Simulation summary

When an In atom (bonded to 6 O; 3.25 Å from the defect) at an O vacancy holding two H (charge 0; as two H on metals; the missing O was bonded to 3 In; nearest metals In at 2.0 Å, In at 2.1 Å, In at 2.2 Å, In at 3.3 Å and Zn at 3.3 Å) in amorphous In-Zn-O with In:Zn = 5:1 is calculated with r2SCAN (remark: such values missed their lab check, which had only other elements; a learned potential made the glass), the ¹¹⁵In quadrupolar coupling constant C_Q is -281 MHz and the electric field gradient asymmetry parameter is 0.48.